First-principles data

| Compound | System | Functional | Remark | ΔE$_{rxn}$ (separated reactants → adsorbed products) [eV] | Energy of the separated products relative to the separated reactants [eV] |
|---|---|---|---|---|---|
| bare (110) face of tungsten | reaction [C3H4F3S]* + MoCl5 → Cl* + [C3H4F3S]MoCl4* at a full inhibitor layer of CF3C2H4SH (bound by CF3C2H4SH → C3H4SF3* + ½ H2; 6.1 per nm²), less one molecule per cell,, slab cell with a surface area of 1.48 nm² | optB88-vdW//r2SCAN+rVV10 | not checked against measurements; the reference layer relaxed to a lower form | -2.80 | 0.33 |